Calculated properties

surface-chlorinated monoclinic HfO₂(1̄11) (Cl coverage: 9.2 atoms/nm²), reaction Hf* + 4 Cl* + 2 NH3(g) → Hf vacancy + HfCl4(NH3)2(g) at a top Hf atom (originally bonded to 4 O and 3 Cl), surface area of 1.31 nm² per cell by HSE06-D3(BJ)//r²SCAN+rVV10 (remark: not checked against measurements; includes the strain of a crowded layer; may include a rearrangement of the surface) => overall reaction energy per atom removed -0.10 eV
amorphous Al₂O₃ (7.2 F nm⁻²), reaction Al* + 3 F* + 2 pyridine(g) → Al vacancy + AlF3(py)2(g) (py = pyridine) at a top Al atom (originally bonded to 2 O and 2 F), surface area of 1.11 nm² per cell by rev-vdW-DF2//r²SCAN+rVV10 (remark: not checked against measurements; one patch of a glass that a learned potential made; the surface is metastable, as it has a lower form) => overall reaction energy per atom removed 0.16 eV
α-AlF₃(011̄2) with one extra AlF₃ formula unit, reaction Al* + 3 F* + 2 NMe3(g) → AlF3(NMe3)2(g) at the added Al atom (originally bonded to 5 F), surface area of 1.92 nm² per cell by rev-vdW-DF2//r²SCAN+rVV10 (remark: not checked against measurements) => overall reaction energy per atom removed 0.04 eV